triclinic RhSb₂Se₈ (space group P1̄, #2); r²SCAN (remark: doubtful: it includes the strain energy of another functional's geometry); formation energy -0.13 eV/atom
Rh3CuPd2 (space group P-62m); PET-OMat-S (machine-learned potential); formation energy 0.09 eV/atom
Sn3Si5 (space group Pm); PBE; formation energy 0.13 eV/atom
CdZn5S6 (space group P3m1); LDA; formation energy -0.85 eV/atom
tetragonal ordered In₀.₆Ga₀.₄P (space group I4̄m2, #119); PET-OMAD-S (machine-learned potential); formation energy -0.26 eV/atom
Pt2SSe2Te (space group P3m1); PBE+D3(BJ); formation energy -0.38 eV/atom
hexagonal ordered Hf₀.₅Zr₀.₅N (space group P6̄m2, #187); r²SCAN; formation energy -1.89 eV/atom
1T-TiSe₂ (space group P3̄m1, #164); SevenNet-0 (machine-learned potential) (remark: doubtful: it includes the strain energy of another functional's geometry); formation energy -1.11 eV/atom
GeBi2Te4 (space group R-3m), sheet, 1 layer; LDA; formation energy -0.14 eV/atom
triclinic Al₃InP₂O₁₀ (space group P1, #1); SevenNet-l3i5+D3(BJ) (machine-learned potential); formation energy -2.50 eV/atom
monoclinic Ga₂AlAsSb₂ (space group Cm, #8); MACE-MPA-0 (machine-learned potential); formation energy -0.22 eV/atom
HfSSe (space group P3m1); r²SCAN (remark: doubtful: it includes the strain energy of another functional's geometry); formation energy -1.68 eV/atom
orthorhombic TaW₂ (space group Fmmm, #69); PBEsol; formation energy -0.07 eV/atom
monoclinic ordered Ga₁.₅Al₀.₅O₃ (space group Cm, #8); RPBE (remark: doubtful: it includes the strain energy of another functional's geometry); formation energy -1.88 eV/atom
orthorhombic ZrTiN₂I₂ (space group Pmm2, #25); MACE-MPA-0+D3(BJ) (machine-learned potential); formation energy -1.46 eV/atom
orthorhombic ordered Zr₀.₂₅Hf₀.₇₅O₂ (space group C222, #21); PBEsol (remark: doubtful: it includes the strain energy of another functional's geometry); formation energy -3.51 eV/atom
Pa4S7O (space group P-43m); LDA (remark: doubtful: it includes the strain energy of another functional's geometry); formation energy -1.89 eV/atom
orthorhombic Ge₂Si (space group Imma, #74); PET-OMAD-S (machine-learned potential); formation energy 0.01 eV/atom
rhombohedral ordered InP₀.₅Sb₀.₅ (space group R3m, #160); PET-OMAD-S (machine-learned potential); formation energy -0.09 eV/atom
orthorhombic ordered Sc₀.₅In₀.₅N (space group Pmmn, #59); rev-vdW-DF2 (remark: doubtful: it includes the strain energy of another functional's geometry); formation energy -0.95 eV/atom
monoclinic YCI (space group C2/m, #12); LDA (remark: doubtful: it includes the strain energy of another functional's geometry); formation energy -1.10 eV/atom
cubic Rb₄MoSe₄ (space group P4̄3m, #215); PET-OMat-S (machine-learned potential); formation energy -0.82 eV/atom
CdHg5S6 (space group P31m); PBEsol; formation energy -0.25 eV/atom
rhombohedral InAl₄P₂As₃ (space group R3m, #160); PBE (remark: doubtful: it includes the strain energy of another functional's geometry); formation energy -0.47 eV/atom